DFT results

Within SevenNet-0 (machine-learned potential), a neutral zinc vacancy in ordered Mg0.5Zn0.5O (space group R-3m, #166) (52-atom cell, from the pure elements) is found to have a defect formation energy of 2.76 eV.
A neutral hafnium vacancy in ordered Hf0.75Ti0.25O2 (space group P-43m, #215) (24-atom cell, from the pure elements) was studied in MACE-MPA-0 (machine-learned potential), where its defect formation energy equals 16.21 eV.
A neutral Al-on-In antisite in HgInAlTe4 (space group I-4) (35-atom cell, from the pure elements) was studied in PBEsol, where its defect formation energy equals -0.24 eV.
A neutral phosphorus vacancy (4-fold site) in InBP2 (space group R3m, #160) (28-atom cell, from the pure elements) was studied in SevenNet-0 (machine-learned potential), where its defect formation energy equals -1.43 eV.
A neutral zirconium vacancy in SrZrN2 (space group R-3m, #166) (28-atom cell, from the pure elements) was studied in PET-OMat-S (machine-learned potential), where its defect formation energy equals 10.40 eV.
Within LDA, a neutral W vacancy (site 1 of 2) in WMoN2 (space group P3m1) (32-atom cell, from the pure elements) (remark: doubtful: it includes the strain energy of another functional's geometry) is found to have a defect formation energy of 1.27 eV.
Within PET-OMat-S (machine-learned potential), a neutral zirconium antisite on the hafnium site in HfZr2N3 (space group P-3m1, #164) (24-atom cell, from the pure elements) is found to have a defect formation energy of 0.02 eV.
Within r2SCAN, a neutral S vacancy in LuNaSSe (space group I41md) (32-atom cell, from the pure elements) is found to have a defect formation energy of 5.11 eV.
Within PET-OMat-S (machine-learned potential), a neutral gallium vacancy in FeGa2Te4 (space group P-42m, #111) (28-atom cell, from the pure elements) (remark: not the ground state) is found to have a defect formation energy of 1.41 eV.
Within PET-OMAD-S (machine-learned potential), a neutral interstitial hydrogen atom in romarchite (SnO) (32-atom cell, Sn-rich) (remark: doubtful: it includes the strain energy of another functional's geometry) is found to have a defect formation energy of 1.24 eV.
A neutral Se-on-Mo antisite in a sheet of MoSeTe (36-atom cell, from the pure elements) was studied in PBE, where its defect formation energy equals 4.19 eV.
A neutral interstitial nitrogen atom in ordered CoGe0.5Si0.5 (space group P2_1, #4) (32-atom cell, from the pure elements) was studied in PBE (remark: doubtful: it includes the strain energy of another functional's geometry), where its defect formation energy equals 2.82 eV.